First-principles data

- w-AlN, substitutional Hf on the Al site paired with substitutional Ti on the Al site, charge +1, spin 1/2, about Cs symmetry, nucleus: Al with 4 N at 1.88 to 1.93 Å, 2.99 Å from the atom with the most spin: DD-PBE0 on HSE06 geometries ²⁷Al CQ 4.22 MHz, Voronoi spin population of the atom 0.008 electrons